First-principles data

formula & symmetry & method & mean distance between the P site and its first-shell neighbors [Å] \\
\hline
Sn₂HfGeP₄ & Cm & HSE06 & 2.515 \\
InGa₂BP₄ & Pm & r²SCAN & 2.276 \\
indium gallium yttrium phosphide InGaY₄P₆ & Cm & r²SCAN & 2.725 \\